Simulation summary

The (110) surface of TiCu2Ga [Fm-3m] (8.4 Å film) was studied in r²SCAN, where its surface energy per unit area equals 1.8 J/m2.
The (100) surface of B11 TiAu [P4/nmm] (5.0 Å film) was studied in MS-B86bl (remark: doubtful: it includes the strain energy of another functional's geometry), where its surface energy per unit area equals 2.0 J/m2.
intermetallic TaIrCo (10-10) [No. 194] (thickness t = 11.0 Å) was studied in PET-OMat-S (machine-learned potential), where its surface energy per unit area equals 2.4 J/m2.
CrMn<sub>2</sub>GeN (100) [No. 140] (thickness t = 7.8 Å) was studied in PBEsol (remark: doubtful), where its surface energy per unit area equals 2.1 J/m2.
Within PBEsol+D3, the (110) face of SrCaHgAs<sub>2</sub> (strontium calcium mercury arsenide) [No. 36] (thickness t = 12.7 Å) (remark: doubtful: it includes the strain energy of another functional's geometry) is found to have a surface energy per unit area of 1.2 J/m2.
The (100) surface of TaW4 [I4/m] (7.1 Å film) was studied in EAM (force field), where its surface energy per unit area equals 2.8 J/m2.
Within PBEsol, the (11-20) surface of Ru2Ir2CuAl3 [R-3m] (4.2 Å film) is found to have a surface energy per unit area of 2.5 J/m2.
Within PET-OMat-S (machine-learned potential), the (100) face of Fe<sub>2</sub>NiAs (iron nickel arsenide) [No. 139] (thickness t = 7.0 Å) is found to have a surface energy per unit area of 1.6 J/m2.
Within r²SCAN, the (11-20) face of SrNiGe<sub>2</sub> (strontium nickel germanide) [No. 166] (thickness t = 8.0 Å) is found to have a surface energy per unit area of 0.9 J/m2.
Within MACE-MPA-0 (machine-learned potential), the (11-20) face of Cr<sub>2</sub>NbMoN<sub>4</sub> (chromium niobium molybdenum nitride) [No. 156] (thickness t = 7.0 Å) is found to have a surface energy per unit area of 1.9 J/m2.
Within HISS, intermetallic MgLa<sub>2</sub>Y (100) [No. 119] (thickness t = 12.3 Å) (remark: doubtful: it includes the strain energy of another functional's geometry) is found to have a surface energy per unit area of 0.8 J/m2.
Within HISS, the (101) face of Cr<sub>3</sub>B<sub>2</sub> (chromium boride) [No. 127] (thickness t = 8.9 Å) (remark: doubtful: it includes the strain energy of another functional's geometry) is found to have a surface energy per unit area of 4.2 J/m2.
Within r2SCAN+SOC, the (010) surface of Ag2TlAsS4 [I222] (10.2 Å film) (remark: doubtful: it includes the strain energy of another functional's geometry) is found to have a surface energy per unit area of 0.2 J/m2.
intermetallic YAu<sub>2</sub>Ga<sub>2</sub> (100) [No. 139] (thickness t = 7.9 Å) was studied in PBEsol, where its surface energy per unit area equals 1.2 J/m2.
Within MACE-MPA-0 (machine-learned potential), intermetallic CeNiZn (10-10) [No. 189] (thickness t = 11.9 Å) is found to have a surface energy per unit area of 1.3 J/m2.
The (110) surface of Al4CO4 [Cmc21] (9.6 Å film) was studied in PBEsol, where its surface energy per unit area equals 2.4 J/m2.
Within r2SCAN+D3(BJ), Cs<sub>2</sub>PoAt<sub>6</sub> (111) [No. 225] (thickness t = 6.9 Å) (remark: doubtful: it includes the strain energy of another functional's geometry) is found to have a surface energy per unit area of 0.1 J/m2.
intermetallic AgCu<sub>4</sub>Zn<sub>5</sub> (110) [No. 123] (thickness t = 6.0 Å) was studied in PBEsol, where its surface energy per unit area equals 1.4 J/m2.
Within PBEsol+D3(BJ), magnesium sesquicarbide (100) [No. 58] (thickness t = 10.5 Å) (remark: doubtful: it includes the strain energy of another functional's geometry) is found to have a surface energy per unit area of 1.7 J/m2.
Within r²SCAN, the (001) surface of TaRh [P2/m] (18.1 Å film) is found to have a surface energy per unit area of 2.4 J/m2.
The (10-11) face of ScCr<sub>6</sub>Ge<sub>6</sub> (scandium chromium germanide) [No. 191] (thickness t = 7.6 Å) was studied in SevenNet-l3i5 (machine-learned potential), where its surface energy per unit area equals 1.6 J/m2.
The (100) surface of NiCu [Pnma] (3.5 Å film) was studied in PBEsol, where its surface energy per unit area equals 2.2 J/m2.
The (010) face of CoNiB (cobalt nickel boride) [No. 43] (thickness t = 9.2 Å) was studied in PBEsol, where its surface energy per unit area equals 2.7 J/m2.
Within BLYP, molybdenum disilicide (001) [No. 62] (thickness t = 8.4 Å) (remark: doubtful: it includes the strain energy of another functional's geometry) is found to have a surface energy per unit area of 2.1 J/m2.
The (110) face of ZrSnTe<sub>4</sub> (zirconium tin telluride) [No. 74] (thickness t = 11.2 Å) was studied in PBEsol, where its surface energy per unit area equals 0.3 J/m2.
intermetallic Ga<sub>7</sub>Al<sub>3</sub> (100) [No. 12] (thickness t = 7.4 Å) was studied in MACE-MPA-0 (machine-learned potential), where its surface energy per unit area equals 0.6 J/m2.
Within PBEsol, Zr<sub>8</sub>N<sub>3</sub>O<sub>2</sub> (110) [No. 12] (thickness t = 11.0 Å) is found to have a surface energy per unit area of 2.0 J/m2.
Within PBEsol, nickel antimony sulfide (001) [No. 198] (thickness t = 5.9 Å) is found to have a surface energy per unit area of 0.7 J/m2.
Within MACE-MPA-0 (machine-learned potential), the (11-20) surface of CsMnBiCl6 [P312] (13.7 Å film) is found to have a surface energy per unit area of 0.1 J/m2.
Within r²SCAN, intermetallic La<sub>2</sub>NiSn<sub>4</sub> (110) [No. 38] (thickness t = 4.8 Å) is found to have a surface energy per unit area of 1.0 J/m2.
The (100) face of LaFeIrSi<sub>2</sub> (lanthanum iron iridium silicide) [No. 119] (thickness t = 12.2 Å) was studied in HSE06 (remark: doubtful: it includes the strain energy of another functional's geometry), where its surface energy per unit area equals 1.0 J/m2.
Within r²SCAN, the (111) face of Cs<sub>2</sub>BiF<sub>6</sub> (cesium bismuth fluoride) [No. 225] (thickness t = 21.5 Å) is found to have a surface energy per unit area of 0.1 J/m2.